First-principles data

CaAs2O6 in P-31m, No. 162 by Boltzmann equation in r2SCAN+rVV10 => off-diagonal share of the lattice thermal conductivity at 300 K from r2SCAN Boltzmann transport 1.73 %, κL anisotropy (max/min) at 300 K from the r²SCAN phonon BTE 2.62, lattice contribution to the thermal conductivity along the least conducting axis at 300 K, calculated by solving the BTE with the r²SCAN functional 8.82 W m-1 K-1, mean relative phonon linewidth at 300 K (dispersion-corrected r2SCAN) 0.8 %, direction-averaged lattice thermal conductivity κL at 300 K from dispersion-corrected r2SCAN 18.37 W m-1 K-1
Tl2P2S6 in Immm, No. 71, element: S, site: S1 by BSE on r2SCAN => Bethe-Salpeter exciton binding energy Eb of the first S 1s absorption peak 1.7 eV, S K-edge linear dichroism 0.76 Mb